compound & space group & system & method & result \\
\hline
Br6Cs2GeSn & #123 & fixed Cs2SnGeI6 cell & PBEsol & mean nearest-neighbor separation 3.160 Å; avg. NN distance at the Br site (2 neighbors) 3.005 Å \\
Ba2LaCu3O7 (La-123) & #47 & (001) plane strained biaxially by +1.6%, remaining dimensions unchanged & PBEsol & mean nearest-neighbor separation 2.121 Å; shortest O–neighbor distance in the first coordination shell 1.854 Å; longest O bond length in the first coordination shell 2.005 Å \\
KSb2 & #12 & fixed RbSb2 cell & r2SCAN & mean nearest-neighbor separation 3.179 Å; avg. NN distance at the K site (11 neighbors) 4.000 Å \\
LuNbS6 & - & sheet, +3% uniaxial strain in its plane, at right angles to a shortest lattice vector, other dimensions held & PBEsol & mean nearest-neighbor separation 2.306 Å; distance between the outermost atomic planes 6.066 Å; shortest Nb–neighbor distance in the first coordination shell 2.485 Å; longest Nb bond length in the first coordination shell 2.697 Å \\
Fe4SeTe3 & #156 & fixed Mn4SeTe3 cell & PBE & mean nearest-neighbor separation 2.796 Å; average first-shell bond length around the Fe site 2.822 Å \\
TiN (titanium nitride) & #194 & fixed ZrN cell & LDA & mean nearest-neighbor separation 2.256 Å; avg. NN distance at the Ti site (6 neighbors) 2.256 Å \\
GaHF2 & P4/mmm & on the lattice of ScHF2 & PBE & mean nearest-neighbor separation 1.992 Å; avg. NN distance at the Ga site (6 neighbors) 2.003 Å \\
C2N3Zr5 & #166 & fixed Nb5C2N3 cell & PBE & mean nearest-neighbor separation 2.218 Å; avg. NN distance at the Zr site (6 neighbors) 2.227 Å \\
BaCaNbO6Zr & #216 & fixed BaSrZrNbO6 cell & PBEsol & mean nearest-neighbor separation 2.195 Å; avg. NN distance at the Ca site (12 neighbors) 2.897 Å \\
Li3PS4 (lithium thiophosphate) & #121 & [110] axis strained by +2%, remaining dimensions unchanged & PBEsol & mean nearest-neighbor separation 2.202 Å; shortest P–neighbor distance in the first coordination shell 2.056 Å; longest P bond length in the first coordination shell 2.058 Å \\
ClInPTa & - & 2D sheet, biaxially strained in plane by -1.5% & PBE & mean nearest-neighbor separation 2.528 Å; distance between the outermost atomic planes 5.966 Å; shortest P–neighbor distance in the first coordination shell 2.454 Å; longest P bond length in the first coordination shell 2.637 Å \\
Ge6NbTa2 & #21 & (010) plane strained biaxially by +3%, remaining dimensions unchanged & PBEsol & mean nearest-neighbor separation 2.726 Å; shortest Ta–neighbor distance in the first coordination shell 2.736 Å; longest Ta bond length in the first coordination shell 2.934 Å \\